We ran PET-MAD-S 1.6 (machine-learned potential) on KRbMg3GeP4 (space group P2) and found that its cell volume per atom is 25.3 A^3/atom. We ran r2SCAN on ZrNi2Cu3 (space group P6/mmm) (on the lattice of ZrNi2Zn3) and found that its magnetic moment per atom is 0.00 μB per atom.